First-principles data

Formula, Space group, Case, Functional, Result
tetragonal K2ZnGeSe4, "P4/nbm, #125", -, SevenNet-0 (machine-learned potential), G_H 8.09 GPa; Hill Young's modulus E_H 21.22 GPa; C11 26.63 GPa; C12 14.32 GPa; C13 8.30 GPa; C33 59.51 GPa
rhombohedral FeBi2PbO6, "R3, #146", "R3 ordered phase, 29% dissimilar pairs", PET-OMat-S (machine-learned potential), G_H 30.63 GPa; Hill Young's modulus E_H 82.35 GPa; C11 163.1 GPa; C12 103.1 GPa; C13 53.80 GPa; C33 98.55 GPa
hexagonal Sc3RuRh2Ga3, "P-62m, #189", -, SevenNet-l3i5 (machine-learned potential), G_H 21.76 GPa; Hill Young's modulus E_H 61.93 GPa; C11 183.6 GPa; C12 146.5 GPa; C13 106.0 GPa; C33 151.1 GPa
monoclinic Li2CdGeS3Se, "Cm, #8", -, PET-OMat-S (machine-learned potential), G_H 17.57 GPa; Hill Young's modulus E_H 45.71 GPa; ν_H 0.301; v_L (polycrystal) 4.231 km/s; transverse wave speed c_T in a polycrystalline solid 2.258 km/s; θ_D^el 265.9 K
Nb2VW, P4/mmm, -, MACE-MPA-0 (machine-learned potential), G_H 39.62 GPa; Hill Young's modulus E_H 111.3 GPa; C11 330.8 GPa; C12 123.9 GPa; C13 127.1 GPa; C33 341.3 GPa
Sc4ZrAg5, P4/mmm, -, PET-OMAD-S (machine-learned potential), G_H 28.24 GPa; Hill Young's modulus E_H 76.72 GPa; C11 104.8 GPa; C12 80.51 GPa; C13 83.22 GPa; C33 108.8 GPa
tetragonal Ti3Ni4, "I4/mmm, #139", -, PET-OMat-S (machine-learned potential), G_H 55.43 GPa; Hill Young's modulus E_H 148.3 GPa; C11 191.2 GPa; C12 148.5 GPa; C13 110.5 GPa; C33 250.0 GPa
orthorhombic Cs2SiAsP, "Ima2, #46", -, PET-OMAD-S (machine-learned potential), G_H 8.09 GPa; Hill Young's modulus E_H 21.00 GPa; ν_H 0.299; v_L (polycrystal) 2.658 km/s; transverse wave speed c_T in a polycrystalline solid 1.424 km/s; θ_D^el 147.2 K
tetragonal CoAg6Al, "P4/mmm, #123", -, PET-OMat-S (machine-learned potential), G_H 26.51 GPa; Hill Young's modulus E_H 72.95 GPa; maximum zone-centre phonon frequency ω_max of the modelled cell 190.3 1/cm; ν_H 0.376; v_L (polycrystal) 3.819 km/s; transverse wave speed c_T in a polycrystalline solid 1.703 km/s
orthorhombic RhCu2Al4, "Cmmm, #65", -, PET-OMat-S (machine-learned potential), G_H 76.72 GPa; Hill Young's modulus E_H 191.0 GPa; ν_H 0.245; v_L (polycrystal) 6.418 km/s; transverse wave speed c_T in a polycrystalline solid 3.732 km/s; θ_D^el 504.9 K
Ca3MgC4N8, R-3m, -, PET-MAD-S 1.6 (machine-learned potential), G_H 26.09 GPa; Hill Young's modulus E_H 69.76 GPa; C11 100.8 GPa; C12 33.33 GPa; C13 51.42 GPa; C33 215.2 GPa
monoclinic Ga5Al3N5As3, "Pm, #6", -, PET-OMat-S (machine-learned potential), G_H 38.96 GPa; Hill Young's modulus E_H 100.7 GPa; ν_H 0.292; v_L (polycrystal) 5.278 km/s; transverse wave speed c_T in a polycrystalline solid 2.861 km/s; θ_D^el 378.8 K
monoclinic Al2Ga2STe5, "Cm, #8", -, SevenNet-l3i5 (machine-learned potential), G_H 13.65 GPa; Hill Young's modulus E_H 34.09 GPa; ν_H 0.249; v_L (polycrystal) 2.991 km/s; transverse wave speed c_T in a polycrystalline solid 1.729 km/s; θ_D^el 181.1 K
trigonal MgMoF6, "P-31c, #163", -, CHGNet 0.3.0 (machine-learned potential), G_H 20.53 GPa; Hill Young's modulus E_H 48.35 GPa; C11 37.31 GPa; C12 11.53 GPa; C13 18.73 GPa; C33 63.00 GPa
trigonal CaPdPO6, "P312, #149", -, SevenNet-0 (machine-learned potential), G_H 41.45 GPa; Hill Young's modulus E_H 110.7 GPa; C11 236.4 GPa; C12 145.1 GPa; C13 59.48 GPa; C33 118.4 GPa
tetragonal Pd5Ag2Bi, "I4/mmm, #139", -, PET-MAD-S 1.6 (machine-learned potential), G_H 43.34 GPa; Hill Young's modulus E_H 116.8 GPa; C11 175.4 GPa; C12 93.05 GPa; C13 113.4 GPa; C33 162.2 GPa